First-principles data

Calculations on hexagonal magnesium copper germanide Mg$_2$Cu$_3$Ge [P6$_3$/mmc, #194] with DFT (r2SCAN) yield a bulk modulus of 104 GPa. Calculations on tetragonal hafnium titanium nickel antimonide HfTi$_2$Ni$_4$Sb$_4$ [I-42m, #121] with DFT (r2SCAN) yield a bulk modulus of 124 GPa. Calculations on hexagonal Mn-Ni-Zn compound MnNi$_6$Zn [P-6m2, #187] with DFT (r2SCAN) yield a bulk modulus of 185 GPa. Calculations on cubic Y-Zn-Al compound Y$_2$ZnAl [Fm-3m, #225] with DFT (r2SCAN) yield a bulk modulus of 66 GPa. Calculations on orthorhombic gold tin telluride Au$_2$SnTe$_3$ [Imm2, #44] with r2SCAN+rVV10 yield a bulk modulus of 55 GPa. With DFT (r2SCAN), we obtain for tetragonal magnesium gallium aluminum oxide MgGaAlO$_4$ [P4$_1$22, #91] a bulk modulus of 205 GPa. With DFT (r2SCAN), we obtain for hexagonal Ag-Zn compound Ag$_3$Zn$_4$ [P6$_3$/m, #176] a bulk modulus of 104 GPa. With DFT (r2SCAN), we obtain for BaRhIrGa2 [I-4m2] a bulk modulus of 62 GPa.